Compound & Symmetry & Method & Mean interatomic distance between magnesium and its 14 nearest neighbouring atoms [Å] & Mean interatomic distance between lithium and its 14 nearest neighbouring atoms [Å] \\
\hline
Li-Mg-Rh-Zn compound Li₃MgRh₄Zn₄ & Cm & r²SCAN & 2.789 & 2.782 \\
Li-Mg-Ni-Ag compound Li₁₁MgNi₄Ag₂ & Cm & GGA-PBEsol & 2.823 & 2.792 \\